BaCu₂O₂ (space group I4₁/amd) by the study of doping limits (r²SCAN, against HSE06's band edges) -> p-type doping limit relative to the valence band maximum -0.35 eV, n-type Fermi-level limit below E_C 1.03 eV
Ga₄SbAs₃ (space group I4̄2m) by the study of doping limits (r²SCAN+rVV10, against HSE06's band edges) -> p-type doping limit relative to the valence band maximum -0.87 eV, n-type Fermi-level limit below E_C -0.34 eV
Na₂SnS₃ (space group C2/m) by the study of doping limits (r²SCAN+rVV10, against HSE06's band edges) -> p-type doping limit relative to the valence band maximum 0.69 eV, n-type Fermi-level limit below E_C -0.10 eV, lower of the two doping limits, each measured into the gap from its band edge -0.10 eV
BaCu2SeS (space group I4mm) by the study of doping limits (r²SCAN+rVV10, against HSE06's band edges) -> p-type doping limit relative to the valence band maximum -0.65 eV, n-type Fermi-level limit below E_C 0.86 eV
SrCu2O2 (space group I41/amd) by the study of doping limits (r²SCAN, against HSE06's band edges) -> p-type doping limit relative to the valence band maximum 0.01 eV, n-type Fermi-level limit below E_C 1.71 eV
CsBeScTe3 (space group Cmcm) by the study of doping limits (r²SCAN, against HSE06's band edges) -> p-type doping limit relative to the valence band maximum -0.53 eV, n-type Fermi-level limit below E_C 0.46 eV